DFT results

HSE run on CuCrF6 (R-3, #148) finished: high-frequency relative permittivity = 4.88, refractive index n = 2.21, n_max − n_min = 0.140, below-gap reflectance = 0.142, αel = 11.9 Å³ per formula unit
r2SCAN+U and HSE06 run on Mg5NiO6 (C2/m) finished: high-frequency relative permittivity = 3.24, ionic permittivity = 6.55, refractive index n = 1.80, n_max − n_min = 0.002, below-gap reflectance = 0.082, αel = 11.3 Å³ per formula unit
r2SCAN+U and HSE06 run on Sr4Mn3O10 (Cmce) finished: high-frequency relative permittivity = 4.54, ionic permittivity = 15.8, refractive index n = 2.13, n_max − n_min = 0.146, below-gap reflectance = 0.130, αel = 27.6 Å³ per formula unit
HSE run on Cs3Er2I9 (P6_3/mmc, #194) finished: high-frequency relative permittivity = 3.52, refractive index n = 1.88, n_max − n_min = 0.012, below-gap reflectance = 0.093, αel = 68.4 Å³ per formula unit
HSE run on K2Pb2Ge2O7 (P-3) finished: high-frequency relative permittivity = 3.34, refractive index n = 1.83, n_max − n_min = 0.164, below-gap reflectance = 0.086, αel = 24.0 Å³ per formula unit
HSE run on Li8N2Te (I4_1md, #109) finished: high-frequency relative permittivity = 5.40, refractive index n = 2.32, n_max − n_min = 0.003, below-gap reflectance = 0.159, αel = 18.6 Å³ per formula unit
HSE run on Ba2BiFeS5 (Pnma) finished: high-frequency relative permittivity = 6.20, refractive index n = 2.49, n_max − n_min = 0.044, below-gap reflectance = 0.182, αel = 36.0 Å³ per formula unit
HSE run on Ba5Se4S (Immm, #71) finished: high-frequency relative permittivity = 4.60, refractive index n = 2.14, n_max − n_min = 0.001, below-gap reflectance = 0.132, αel = 46.1 Å³ per formula unit
HSE run on Mg2AuInSe4 (I-42m) finished: high-frequency relative permittivity = 6.14, refractive index n = 2.48, n_max − n_min = 0.097, below-gap reflectance = 0.181, αel = 32.0 Å³ per formula unit
HSE run on Rb4PbBr6 (R-3c, #167) finished: high-frequency relative permittivity = 2.96, refractive index n = 1.72, n_max − n_min = 0.004, below-gap reflectance = 0.070, αel = 38.8 Å³ per formula unit
r2SCAN and r2SCAN+rVV10 run on AgAlSiSe4 (I-4, #82) finished: high-frequency relative permittivity = 6.35, ionic permittivity = 2.21, refractive index n = 2.52, n_max − n_min = 0.046, below-gap reflectance = 0.187, αel = 25.9 Å³ per formula unit
HSE run on AgC2N2H4S (P-1, #2) finished: high-frequency relative permittivity = 3.35, refractive index n = 1.83, n_max − n_min = 0.289, below-gap reflectance = 0.086, αel = 12.0 Å³ per formula unit
HSE run on RbCu2TaTe4 (Ama2) finished: high-frequency relative permittivity = 6.43, refractive index n = 2.54, n_max − n_min = 0.192, below-gap reflectance = 0.189, αel = 38.0 Å³ per formula unit
HSE run on Cd5Se4S (P3m1, #156) finished: high-frequency relative permittivity = 5.80, refractive index n = 2.41, n_max − n_min = 0.010, below-gap reflectance = 0.171, αel = 40.7 Å³ per formula unit
r²SCAN run on Ti2Ru3Sb2 (R3m, #160) finished: high-frequency relative permittivity = 24.5, ionic permittivity = 23.6, refractive index n = 4.95, n_max − n_min = 0.075, below-gap reflectance = 0.441, αel = 24.9 Å³ per formula unit
HSE run on CdZn7Se8 (F-43m, #216) finished: high-frequency relative permittivity = 6.07, refractive index n = 2.46, n_max − n_min = 0.000, below-gap reflectance = 0.179, αel = 56.3 Å³ per formula unit
HSE run on BaCr(AsO4)2 (C2/m, #12) finished: high-frequency relative permittivity = 3.72, refractive index n = 1.93, n_max − n_min = 0.218, below-gap reflectance = 0.101, αel = 19.3 Å³ per formula unit
HSE run on HfTaVO6 (P4_2nm, #102) finished: high-frequency relative permittivity = 4.67, refractive index n = 2.16, n_max − n_min = 0.093, below-gap reflectance = 0.135, αel = 13.7 Å³ per formula unit
r²SCAN run on Hf3Ni4Sb4 (I-42m) finished: high-frequency relative permittivity = 17.4, ionic permittivity = 3.60, refractive index n = 4.18, n_max − n_min = 0.042, below-gap reflectance = 0.377, αel = 43.9 Å³ per formula unit
HSE run on TiVO3 (R-3, #148) finished: high-frequency relative permittivity = 7.72, refractive index n = 2.78, n_max − n_min = 0.268, below-gap reflectance = 0.221, αel = 8.66 Å³ per formula unit
r²SCAN run on In2Ga4O9 (P-3c1, #165) finished: high-frequency relative permittivity = 4.20, ionic permittivity = 10.4, refractive index n = 2.05, n_max − n_min = 0.036, below-gap reflectance = 0.118, αel = 19.6 Å³ per formula unit
r2SCAN and r2SCAN+rVV10 run on PdB2S4O16 (P-1, #2) finished: high-frequency relative permittivity = 2.69, ionic permittivity = 1.88, refractive index n = 1.64, n_max − n_min = 0.178, below-gap reflectance = 0.059, αel = 24.1 Å³ per formula unit
r2SCAN and r2SCAN+rVV10 run on CsPdCl3 (Ibam, #72) finished: high-frequency relative permittivity = 3.39, ionic permittivity = 2.07, refractive index n = 1.84, n_max − n_min = 0.444, below-gap reflectance = 0.088, αel = 15.8 Å³ per formula unit
HSE run on Ca3MoN4 (Pmn2_1, #31) finished: high-frequency relative permittivity = 4.70, refractive index n = 2.17, n_max − n_min = 0.044, below-gap reflectance = 0.136, αel = 17.2 Å³ per formula unit